Simulation summary

Crystal	Space group	Functional	Mixing enthalpy with respect to P6̄m2 Fr₂ZnCdAs₂ and P6̄m2 Fr₂ZnCdSb₂ [meV per atom]
AsCdFr₂SbZn	Cm	hybrid DFT (HSE06)	7.303